Simulation summary

crystal	space group	case	functional	remark	result
Ti₃SiN	Cmcm	neutral v_N, N-rich	r²SCAN	-	formation energy E_f 4.70 eV
cubic silicon diphosphide	-	neutral v_Si, Si-rich	r²SCAN	ends as P on Si's site beside a vacancy of P	formation energy E_f 2.60 eV
V₉O₁₇	P1̄	(001) slab, outermost layer O, subsurface V₂O, O and O	r²SCAN	-	half the trace of the surface stress tensor (tensile positive) 1.3 N/m
Hf₂Si₀.₂₅Ni₀.₇₅	I4/mcm	configurationally random alloy	r²SCAN	-	volume 18.0 A^3/atom
NiGe	P63/mmc	(0001) surface, ending in Ni over Ge and, on the other side, ending in Ge over Ni	r²SCAN	-	average surface energy of the two slab faces 2.11 J/m^2; isotropic part of the mean tensile surface stress 0.1 N/m
Sr₃MoO₆	R3̄	(112̄0) slab, outermost layer SrO (out of SrO₂), subsurface SrO₂, 2 O, 2 Mo, 2 O, SrO₂, SrO₂ and 2 Sr, from the bulk band edges	HSE	-	VBM depth below vacuum 5.75 eV
chromium aluminium carbide MAX phase	-	Mo in dilute solid solution	r²SCAN	it replaces Cr	solution energy at the solubility limit 0.29 eV; volume change 4.8 Å³ per solute atom; impurity moment μ_imp 0.1 μB
Ba₄RhAu	C2/c	-	r2SCAN+rVV10	-	volume 43.6 A^3/atom
ferroelectric LiNbO3	R3c	interstitial Ti	HSE	-	PL FWHM (300 K, hole capture, initial charge +3) 0.76 eV
GdCBr	C2/m	-	r2SCAN+rVV10	-	computed monolayer energy gap 0.00 eV
Sr₂Au₃Si	Pmm2	-	r²SCAN	-	volume 24.8 A^3/atom
3R-tantalum(IV) selenide	-	-	r2SCAN+rVV10	-	net spin moment 0.00 μ_B/atom
Ca₂AlMoO₆	P2₁/c	(101̄) slab, outermost layer 2 O, subsurface O	r2SCAN+U	-	half the trace of the surface stress tensor (tensile positive) 1.4 N/m
P2S7	P21/c	F on S's site, site 4e at 0.45 0.1 0.62	DD-RSH-CAM	-	ε(+/-) − E_v 2.24 eV; E_c − ε(+/-) 1.46 eV
Mg2BrCl3	R-3m	interstitial Cl	r2SCAN+rVV10 with HSE06 band edges	-	ε(+/0) − E_v 2.03 eV; E_c − ε(+/0) 4.49 eV; ε(0/-) − E_v 2.51 eV; E_c − ε(0/-) 4.01 eV
CoSbS (cobalt sulfoantimonide)	P2₁3	(110) slab, outermost layer CoSbS, subsurface Co, from the bulk band edges	HSE	-	VBM depth below vacuum 5.97 eV